First-principles data

Crystal	Symmetry	Functional	Result	expt.
trigonal TlSc(SO$_4$)$_2$	P$\bar{3}$m1	an optimally tuned hybrid (PBE-based, with a spin-orbit correction)	offset of the lowest direct gap above the band gap, calculated with the optimally tuned hybrid 0.20 eV	-
cubic NpPtSb	F$\bar{4}$3m	r²SCAN+rVV10	mean atomic volume 24.6 Å3/atom	-
ScTh2PS4	Pbam	r2SCAN	formation energy per atom -2.03 eV per atom	-
monoclinic MoSeCl$_3$	C2/c	r²SCAN+rVV10	formation energy per atom -1.02 eV per atom	-
orthorhombic FrFeF$_3$	Ama2	r²SCAN+U	computed energy band gap 3.38 eV	-
hexagonal ordered Cs$_{0.5}$K$_{0.5}$O	P$\bar{6}$2m	r²SCAN+rVV10	mean atomic volume 20.8 Å3/atom	-
Ni(CN)2	Cmcm	r²SCAN+rVV10	mass density 2.56 g/cm^3; signed distance to the hull of all other phases (positive above) 320 meV per atom; cohesive energy per atom 5.68 eV per atom	Ni(CN)2 (tetragonal): density 2.393 g/cm³
Ba2NiF6	I4/mmm	r²SCAN+U	mean atomic volume 14.9 Å3/atom	-